Si(111), with one H on each top Si atom, etch step (*Si)SiF3 + HF(g) + H2O(g) → *SiH + H2O(g) + SiF4(g) (HF breaking the last Si-Si back bond, with H2O as the proton's relay), 1.15 nm² cell
functional: transition-state theory on rev-vdW-DF2//r²SCAN+rVV10
remark: r2SCAN+rVV10 missed its lab check on barriers; a lower path may exist
log10 k (k in s⁻¹, reaction from the adsorbed state, 25 °C): -14.5
log10 k (k in s⁻¹, reaction from the adsorbed state, 250 °C): -3.8
log10 k (k in s⁻¹, reaction from the adsorbed state, 600 °C): 1.9

α-cristobalite SiO2(101) with 4.9 ≡Si-OH per nm² (one OH per surface Si bearing it), etch step (*O)3Si(OH) + HF(g) + HF(g) → (*O)3SiF + HF(g) + H2O(g) (HF replacing OH, with a second HF as the proton's relay), 1.63 nm² surface cell
functional: transition-state theory on RPBE//r²SCAN+rVV10
remark: r2SCAN+rVV10 missed its lab check on barriers; the products lie above the transition state
log10 of the surface reaction rate constant in s⁻¹ at 25 °C, from the adsorbed state: -6.3
log10 of the surface reaction rate constant in s⁻¹ at 250 °C, from the adsorbed state: 1.3
log10 of the surface reaction rate constant in s⁻¹ at 600 °C, from the adsorbed state: 5.3

clean Si(001)-2×1, reaction PH3(g) → PH2* + H* (dissociative adsorption; PH2 goes to the Si atom and H to the Ge atom) at the two atoms of one dimer (bare Si and bare Ge), 2.36 nm² cell
functional: transition-state theory on rev-vdW-DF2//r²SCAN+rVV10
remark: r2SCAN+rVV10 missed its lab check on barriers
log10 of the surface reaction rate constant in s⁻¹, starting from the adsorbed state, at 800 °C: 8.8
log10 of the surface reaction rate constant in s⁻¹, starting from the adsorbed state, at 1000 °C: 9.4